Calculated properties

formula	functional	result
monolayer ZrNBr stacked on monolayer SiH	r2SCAN+rVV10	interfacial binding energy (E_b) 8.64 meV/Å^2; vertical distance between the layers 2.78 Å; interfacial dipole -0.0264 eV
Fm-3m Au(111) deposited on R-3m RbLaS2(0001)	r2SCAN+rVV10	shortest interatomic distance across the interface 3.41 Å; interfacial dipole 2.80 eV
P6_3/mmc Ti2AlN(10-10) deposited on Cmc2_1 WP2(010)	r2SCAN+rVV10	interfacial work of separation 1.78 J/m2; shortest interatomic distance across the interface 2.37 Å; work function difference (film minus the substrate) -0.967 eV
monolayer SnO stacked on monolayer ZrNCl	HSE06 with r2SCAN's spin-orbit shift	computed band gap of the bottom layer 2.88 eV; computed band gap of the top layer 3.96 eV